Computed values

At the r2SCAN meta-GGA level, a Si vacancy with added H near the interface of pseudomorphic Si0.5Ge0.5 on Si(001) (3.4 Å deep in Si, measured from interface 1) (remark: one site in one model; one charge is only metastable; the same calculation in HSE06 missed its lab check) shows a (+1/0) charge transition level above the VBM of Si0.5Ge0.5 of -0.34 eV and a (-1/-2) charge transition level above the VBM of Si0.5Ge0.5 of 0.48 eV. At the HSE06 hybrid DFT level, a Ge vacancy near the interface of SiO2 on Si0.5Ge0.5(001) strained to Si (2.0 Å into the Si0.5Ge0.5 from interface 2, at a site bonded to 1 Ge + 3 Si) (remark: one site in one model; a metastable level; the defect moves or rebonds away from this site; a nearby site is lower; a lower state of another sort isn't counted; includes a wider rearrangement of the stack; its rebonding leaves an atom further out short of a bond; not converged with the cell's size; this method missed its lab check) shows a (-2/-3) charge transition level above the VBM of Si0.5Ge0.5 of 0.66 eV, a depth of the (-2/-3) level below the Si0.5Ge0.5 conduction band minimum of 0.08 eV, an E_t − E_v (-2/-3), a-SiO2 of 5.34 eV and a thermodynamic transition level (-2/-3), energy below the conduction band minimum of amorphous SiO2 of 2.14 eV.